Formula & Symmetry & System & Functional & Remark & Result & experimental value \\
\hline
Sn2SeTe & P4/mmm, tetragonal & pressurized to 1.5 GPa & DFT (PBEsol) & - & volume 27.9 Å³ per atom & - \\
Cd7S4Se3 & R3m & - & DFT (PBEsol) & - & density 5.208 g/cm³; mean distance to the nearest neighbour 2.555 Å; lattice constant a 4.202 Å; lattice constant c 72.08 Å; mean distance from the Cd site to its 4 nearest neighbours 2.575 Å & - \\
Ti2NbTa2C5 & R3m, rhombohedral & - & MACE-MPA-0 (machine-learned potential) & - & volume 10.8 Å³ per atom & - \\
cubic CaTiO3 & Pm-3m & at 2.5 GPa & DFT (PBEsol) & - & longitudinal speed of sound in a polycrystal 9.358 km/s; transverse speed of sound in a polycrystal 5.332 km/s; elastic Debye temperature 788.2 K & CaTiO3 (Pnma) at ambient pressure: Debye temperature = 750 K (calorimetric, from low-temperature heat capacity); CaTiO3 (orthorhombic, Pnma) at ambient pressure: longitudinal speed of sound = 8.84 km/s (polycrystal); CaTiO3 (perovskite, Pnma): transverse speed of sound = 5.07 km/s (isotropic aggregate value) \\
Sn3S2Se4 & - & free-standing 2D crystal & DFT (PBEsol) & doubtful & electron affinity 5.14 eV & - \\
Mg2Cd3Sn3O8 & C2 & - & SevenNet-0+D3(BJ) (machine-learned potential) & doubtful: it relaxed to a cell whose proportions differ from the given one's by over 8% & formation energy -1.48 eV per atom & - \\
N-phase sodium niobate & - & - & HSE06@PBE & - & computed band gap 4.57 eV & NaNbO3 (Pbcm): band gap = 3.4 eV (approximate typical value) \\
Cr3B4 & Immm & +1% biaxial strain in the (001) plane & r2SCAN+rVV10 & - & density of states within about 0.2 eV of the Fermi level 0.645 states/eV per atom & - \\